Computed values

underdense amorphous InGaZnO4 of density 5.24 g/cm³, without defects by HSE06 on r2SCAN geometries (remark: such values missed their lab check; a learned potential made the glass) → mean size of the quadrupole coupling C_Q of ⁶⁷Zn (highest of 8 quenched samples) 30.2 MHz, scatter (1σ) of the mean size of the quadrupole coupling C_Q of ⁶⁷Zn (over 8 quenched samples) 2.2 MHz, mean size of the quadrupole coupling C_Q of ⁷¹Ga (mean over 8 quenched samples) 16.5 MHz, mean size of the quadrupole coupling C_Q of ⁷¹Ga (lowest of 8 quenched samples) 14.5 MHz, mean size of the quadrupole coupling C_Q of ⁷¹Ga (highest of 8 quenched samples) 18.2 MHz, scatter (1σ) of the mean size of the quadrupole coupling C_Q of ⁷¹Ga (over 8 quenched samples) 1.2 MHz